We ran PET-MAD-S 1.6 (machine-learned potential) on Mg5Zn4 (I4/mmm) and found that its polycrystalline shear modulus in the Voigt-Reuss-Hill approximation is 16.94 GPa, its Hill Young's modulus EH is 45.77 GPa, its C11 is 86.71 GPa, its C12 is 30.29 GPa, its C13 is 37.52 GPa and its C33 is 76.17 GPa.
When CsKO8Cl2 (R-3m) is calculated with HSE, the polycrystalline shear modulus in the Voigt-Reuss-Hill approximation is 5.30 GPa, the Hill Young's modulus EH is 14.33 GPa, the C11 is 23.42 GPa, the C12 is 11.76 GPa, the C13 is 14.57 GPa and the C33 is 18.10 GPa.
We ran GGA-PBEsol on CuSnSb (F-43m) and found that its polycrystalline shear modulus in the Voigt-Reuss-Hill approximation is 32.18 GPa, its Hill Young's modulus EH is 84.44 GPa, its C11 is 150.2 GPa, its C12 is 37.07 GPa, its C44 is 21.65 GPa and its Poisson's ratio (Hill) is 0.312.
We ran PET-OMat-S (machine-learned potential) on La2Y3PdPt (P-1) and found that its polycrystalline shear modulus in the Voigt-Reuss-Hill approximation is 22.07 GPa, its Hill Young's modulus EH is 56.79 GPa, its largest normal-mode wavenumber at the simulation cell's Brillouin-zone center is 157.8 cm⁻¹, its mixing energy relative to La2Y3Pt2 and La2Y3Pd2 in the C2/m structure is -0.829 meV/atom, its Poisson's ratio (Hill) is 0.287 and its longitudinal sound velocity vl (polycrystalline) is 3.237 km/s.
We ran PET-OMat-S (machine-learned potential) on LaCoNiGa5 (Imm2) and found that its polycrystalline shear modulus in the Voigt-Reuss-Hill approximation is 41.62 GPa, its Hill Young's modulus EH is 107.5 GPa, its largest normal-mode wavenumber at the simulation cell's Brillouin-zone center is 317.7 cm⁻¹, its mixing energy relative to LaCo2Ga5 and LaNi2Ga5 in the Immm structure is -3.477 meV/atom, its Poisson's ratio (Hill) is 0.292 and its longitudinal sound velocity vl (polycrystalline) is 4.413 km/s.
We ran PET-MAD-S 1.6 (machine-learned potential) on In8N4P2SbAs (P1) and found that its polycrystalline shear modulus in the Voigt-Reuss-Hill approximation is 29.38 GPa, its Hill Young's modulus EH is 78.44 GPa, its largest normal-mode wavenumber at the simulation cell's Brillouin-zone center is 516.7 cm⁻¹, its mixing energy relative to In4N2PAs and In4N2PSb in the Cm structure is 6.558 meV/atom, its Poisson's ratio (Hill) is 0.335 and its empirically predicted hardness HV is 4.436 GPa.
We ran MACE-MPA-0 (machine-learned potential) on CoRuP2 (P21/m) and found that its polycrystalline shear modulus in the Voigt-Reuss-Hill approximation is 72.15 GPa, its Hill Young's modulus EH is 190.2 GPa, its Poisson's ratio (Hill) is 0.318, its longitudinal sound velocity vl (polycrystalline) is 6.098 km/s, its S-wave velocity of the polycrystalline material is 3.149 km/s and its θD from elastic constants is 450.3 K.
When Pt5NiCu4 (P4/mmm) is calculated with EAM (force field), the polycrystalline shear modulus in the Voigt-Reuss-Hill approximation is 53.41 GPa, the Hill Young's modulus EH is 147.0 GPa, the C11 is 286.2 GPa, the C12 is 138.5 GPa, the C13 is 179.6 GPa and the C33 is 220.0 GPa.
We ran MACE-MPA-0 (machine-learned potential) on CoIrPt4Al8 (C2/m) and found that its polycrystalline shear modulus in the Voigt-Reuss-Hill approximation is 74.60 GPa, its Hill Young's modulus EH is 195.1 GPa, its largest normal-mode wavenumber at the simulation cell's Brillouin-zone center is 344.3 cm⁻¹, its mixing energy relative to CoPt2Al4 and IrPt2Al4 in the R-3m structure is -1.558 meV/atom, its Poisson's ratio (Hill) is 0.308 and its longitudinal sound velocity vl (polycrystalline) is 5.253 km/s.
When TaAg2Pt2 (Cm) is calculated with SevenNet-0 (machine-learned potential), the polycrystalline shear modulus in the Voigt-Reuss-Hill approximation is 45.15 GPa, the Hill Young's modulus EH is 125.5 GPa, the largest normal-mode wavenumber at the simulation cell's Brillouin-zone center is 184.0 cm⁻¹, the mixing energy relative to TaAg4 and TaPt4 in the I4/m structure is -93.88 meV/atom, the Poisson's ratio (Hill) is 0.390 and the longitudinal sound velocity vl (polycrystalline) is 3.981 km/s.
When Ba6ZnIn3Ge4 (C2) is calculated with PET-MAD-S 1.6 (machine-learned potential), the polycrystalline shear modulus in the Voigt-Reuss-Hill approximation is 20.38 GPa, the Hill Young's modulus EH is 51.01 GPa, the largest normal-mode wavenumber at the simulation cell's Brillouin-zone center is 185.0 cm⁻¹, the mixing energy relative to Ba3Zn2Ge2 and Ba3In2Ge2 in the Immm structure is -7.043 meV/atom, the Poisson's ratio (Hill) is 0.252 and the longitudinal sound velocity vl (polycrystalline) is 3.370 km/s.
We ran MACE-MPA-0 (machine-learned potential) on VWAl (P3m1) and found that its polycrystalline shear modulus in the Voigt-Reuss-Hill approximation is 77.41 GPa, its Hill Young's modulus EH is 207.6 GPa, its C11 is 347.5 GPa, its C12 is 159.6 GPa, its C13 is 141.9 GPa and its C33 is 379.4 GPa.
We ran PET-OMat-S (machine-learned potential) on CoVO4 (C2/m) and found that its polycrystalline shear modulus in the Voigt-Reuss-Hill approximation is 77.13 GPa, its Hill Young's modulus EH is 198.9 GPa, its Poisson's ratio (Hill) is 0.290, its longitudinal sound velocity vl (polycrystalline) is 7.718 km/s, its S-wave velocity of the polycrystalline material is 4.199 km/s and its θD from elastic constants is 627.0 K.
We ran EAM (force field) on Fe3Co8Ni2 (C2/m) and found that its polycrystalline shear modulus in the Voigt-Reuss-Hill approximation is 55.02 GPa, its Hill Young's modulus EH is 148.3 GPa, its Poisson's ratio (Hill) is 0.348, its longitudinal sound velocity vl (polycrystalline) is 5.231 km/s, its S-wave velocity of the polycrystalline material is 2.525 km/s and its θD from elastic constants is 377.7 K.
We ran MACE-MPA-0 (machine-learned potential) on Mg2Sc3Ag (P4/mmm) and found that its polycrystalline shear modulus in the Voigt-Reuss-Hill approximation is 29.54 GPa, its Hill Young's modulus EH is 75.22 GPa, its C11 is 83.89 GPa, its C12 is 49.77 GPa, its C13 is 44.77 GPa and its C33 is 61.32 GPa.
We ran SevenNet-l3i5 (machine-learned potential) on MgRuNiAl (F-43m) and found that its polycrystalline shear modulus in the Voigt-Reuss-Hill approximation is 42.60 GPa, its Hill Young's modulus EH is 116.6 GPa, its C11 is 188.0 GPa, its C12 is 128.2 GPa, its C44 is 54.04 GPa and its Poisson's ratio (Hill) is 0.369.